Calculated properties

r²SCAN predicts that an O atom (bonded to 1 In, 1 Ga and 1 Zn; 3.87 Å from the defect) at interstitial H (charge +1; as a hydroxyl; nearest metals Ga at 2.5 Å, Zn at 2.6 Å, Zn at 2.7 Å, In at 2.7 Å and Zn at 3.1 Å) in amorphous InGaZnO4 (remark: not checked against measurements; a learned potential made the glass; without the cell's charged background, about 0.2 eV higher per unit of positive charge; with the core hole its sign may differ) has an O 1s XPS binding energy shift (initial-state approximation) referenced to the mean of all O sites in the defect-free film of -0.12 eV and an initial-state O 1s core-level binding energy shift relative to the same atom in the defect-free structure of 0.18 eV.